r2SCAN+rVV10 gives CrCl2F4 [C2/m] a local magnetic moment on Cr of 1.94 Bohr magnetons.

r2SCAN gives MgPd2Si2 [Fmmm] an abs. cross section per particle volume (small sphere in water, 400–700 nm) of 19 μm²/μm³ and an abs. cross section per particle volume (small sphere in water, 700–1350 nm) of 5.2 μm²/μm³.

r2SCAN+rVV10 predicts that monoclinic barium disulfide (BaS2) [C2/c] has an EFG tensor eigenvalue Vzz for Ba of -2.25 ×10²¹ V/m², an EFG asymmetry (Ba) of 0.29, an absolute value of eQV_zz/h at the barium nucleus of 12.8 MHz, a highest NQR transition frequency for Ba of 6.51 MHz, an EFG tensor eigenvalue Vzz for S of 26.8 ×10²¹ V/m² and an EFG asymmetry (S) of 0.09.

r2SCAN+rVV10 predicts that rhombohedral CsTl2ScI6 [R3] has an electron occupation of the 5p subshell per cesium atom of 6.0, a barycentre of the filled part of the Cs 5p band referenced to the valence band edge Ev of -7.79 eV, an electron occupation of the 6s subshell per thallium atom of 2.0, a barycentre of the filled part of the Tl 6s band referenced to the valence band edge Ev of -4.00 eV, an electron occupation of the 6p subshell per thallium atom of 1.0 and an electron occupation of the 3d subshell per scandium atom of 1.6.